Computed values

hydrogen interstitial defect in amorphous In-Hf-Zn oxide of metal composition In:Hf:Zn = 3:1:2, mean over sites
functional: HSE06 (relaxed in HSE06)
remark: a learned potential made the glass; not checked against measurements; in r2SCAN it would probably ionise first at some sites
lowest barrier for a single H hop between metal atoms, charge state -1: 0.95 eV
minimum barrier for a single hop converting M–H to hydroxyl, q = -1: 1.08 eV

single H substituting for one O in amorphous In–Hf oxide of composition In:Hf = 5:1, mean over sites
functional: HISS
remark: a learned potential made the glass; not checked against measurements; in r2SCAN it would probably ionise first at some sites
minimum barrier for a single hop converting M–H to hydroxyl, q = +1: 1.43 eV
lowest barrier for a single H hop between metal atoms, charge state +1: 1.27 eV